compound	system	functional	remark	BE(Pt 4f7/2) relative to the Fermi edge with single-line experimental calibration [eV]	Pt 4f7/2 core-level shift with respect to the substrate line [eV]
pristine Pt(111)	surface Pt atom (bonded to 9 Pt, and to F of the adsorbate; 0.1 Å above the adsorbate-free surface's top heavy atom; one of 2 alike) beside reacted F2 (split into 2 × F (on Pt)), surface concentration Γ = 0.94 nm⁻²	RPBE ΔSCF on r²SCAN+rVV10 geometries	its lab check passed, but had no case like this; other products may be lower	71.45	0.39